{"formula": "TlCdVF₆", "sg": "Imma, #74", "xc": "r2SCAN+U", "sizes of spin moments (with spin-orbit coupling, V) [μB]": 1.51}
{"formula": "Pb2MnOsO8", "sg": "Cmmm", "xc": "DFT (r2SCAN)", "sizes of spin moments (with spin-orbit coupling, Mn) [μB]": 3.34, "sizes of spin moments (with spin-orbit coupling, Os) [μB]": 0.20}
{"formula": "PuCdPN", "sg": "R3̄m, #166", "xc": "DFT (r2SCAN)", "sizes of spin moments (with spin-orbit coupling, Pu) [μB]": 3.31}
{"formula": "Hf₂CoCu₃Al₂", "sg": "P3m1, #156", "xc": "DFT (r2SCAN)", "sizes of spin moments (with spin-orbit coupling, Co) [μB]": 1.10}
{"formula": "Mn₂AuGa", "sg": "P4/mmm, #123", "xc": "DFT (r2SCAN)", "sizes of spin moments (with spin-orbit coupling, Mn) [μB]": 3.94}
{"formula": "Sr4TiOsO8", "sg": "Cmmm", "xc": "DFT (r2SCAN)", "sizes of spin moments (with spin-orbit coupling, Os) [μB]": 0.87, "net spin moment (with spin-orbit coupling) [μB per formula unit]": 1.87}
{"formula": "Hf6CoZn5", "sg": "Immm", "xc": "DFT (r2SCAN)", "sizes of spin moments (with spin-orbit coupling, Co) [μB]": 1.72}
{"formula": "TiTa₄Fe₅", "sg": "P4/mmm, #123", "xc": "DFT (r2SCAN)", "sizes of spin moments (with spin-orbit coupling, Ti) [μB]": 0.68, "sizes of spin moments (with spin-orbit coupling, Ta) [μB]": 0.32, "sizes of spin moments (with spin-orbit coupling, Fe) [μB]": 1.54, "net spin moment (with spin-orbit coupling) [μB per formula unit]": 4.09}